Calculated properties

Within HSE06+D3, a sheet of GaHgITe (P3m1) (3-layer stack) is found to have a calculated smallest direct gap of 1.197 eV and a hole mass (harmonic mean over directions) of 3.492 m_e.

Within LDA, Sn3S4Se2 (C2/m) is found to have a calculated smallest direct gap of 0.958 eV.

A (11-20)-oriented surface of AlF6LiRb2 (P-3m1) (5.9 Å thick layer) was studied in HSE06, where its calculated smallest direct gap equals 7.443 eV.

The (110) surface of Mg2CdN2 (I4/mmm) (8.8 Å film) was studied in vdW-DF3-opt1, where its calculated smallest direct gap equals 0.592 eV.

Within PBEsol, a (11-20)-oriented surface of Al2GaN2P (P3m1) (6.7 Å thick layer) is found to have a calculated smallest direct gap of 0.972 eV.

Within r2SCAN+rVV10, Cd2SnO4 (C2/m) is found to have a calculated smallest direct gap of 1.136 eV.

The (100) surface of CdS (P42/mnm) (10.6 Å film) was studied in r²SCAN, where its calculated smallest direct gap equals 1.961 eV. In the lab, bulk CdS (P63mc) shows a band gap of 2.4 eV (bulk).

A (111)-oriented surface of Ca2H6Ru (Fm-3m) (12.3 Å thick layer) was studied in HSE06, where its calculated smallest direct gap equals 3.908 eV.

Within HISS+SOC, a (010)-oriented surface of Bi2CaO4 (Fdd2) (8.9 Å thick layer) is found to have a calculated smallest direct gap of 3.442 eV.

Within HISS, LiNaO2Zn (C2/m) is found to have a calculated smallest direct gap of 4.270 eV.

Within HSE06, a (100)-oriented surface of AgAlCd2S4 (I-42m) (8.6 Å thick layer) is found to have a calculated smallest direct gap of 2.527 eV.

Within SOGGA, the (010) surface of CdZn3S2Se2 (Cm) (5.9 Å film) is found to have a calculated smallest direct gap of 1.937 eV.

Within PBE0@PBE, a (001)-oriented surface of Ba2HfO4 (I4/mmm) (6.7 Å thick layer) is found to have a calculated smallest direct gap of 4.703 eV.

A (100)-oriented surface of Au2Se4SiSr (I222) (13.1 Å thick layer) was studied in r2SCAN+D4, where its calculated smallest direct gap equals 2.016 eV.

Within PBEsol, a (100)-oriented surface of Cd4PbTe5 (Imm2) (4.6 Å thick layer) is found to have a calculated smallest direct gap of 2.051 eV.

Within HSE06, a (11-20)-oriented surface of Cd3MgSTe3 (R3m) (6.7 Å thick layer) is found to have a calculated smallest direct gap of 2.508 eV.